Computed values

InGaNAs [Pmm2] / GGA-PBE / ΔHf 0.03 eV/atom
B2 MgAg [#221] / PW91 / ΔHf -0.28 eV/atom; vs experiment: formation enthalpy -37.6 kJ/mol (B2)
MgHgS2 [R3m] / PBE+D3 / ΔHf -0.95 eV/atom
trigonal Li2NbOF5 [#144] / GGA-PBE / ΔHf -3.04 eV/atom
NiFe [R-3m] / r²SCAN (remark: doubtful: it includes the strain energy of another functional's geometry) / ΔHf 0.00 eV/atom
tetragonal CdSnO2 [#99] / RPBE (remark: doubtful: it includes the strain energy of another functional's geometry) / ΔHf -0.93 eV/atom
NdMnB4 [Pbam] / GGA-PBE / ΔHf -0.51 eV/atom
tetragonal SrPd2As2 [#129] / PET-OMat-S (machine-learned potential) / ΔHf -0.77 eV/atom
monoclinic Pb2Si2CGe3 [#6] / r²SCAN / ΔHf 0.40 eV/atom
trigonal ordered Si0.5Ge0.375Sn0.125 [#156] / SCAN (remark: doubtful: it includes the strain energy of another functional's geometry) / ΔHf 0.09 eV/atom
trigonal Ge2SbGaTe5 [#156] / DFT-LDA (remark: doubtful: it includes the strain energy of another functional's geometry) / ΔHf -0.10 eV/atom
Zn2STe [P3m1] / SCAN / ΔHf -0.63 eV/atom
Zn6Sb3As [R-3m] / MACE-MPA-0 (machine-learned potential) / ΔHf 0.12 eV/atom
cubic HfNF [#216] / r²SCAN / ΔHf -2.71 eV/atom
monoclinic Mg5ZnSSe5 [#6] / GGA-PBEsol (remark: doubtful: it includes the strain energy of another functional's geometry) / ΔHf -1.15 eV/atom
cubic lead(II) fluoride [#225], starting from the Aba2 structure / GGA-PBEsol / ΔHf -2.38 eV/atom; vs experiment: formation enthalpy -675.99 kJ/mol (β, 298.15 K)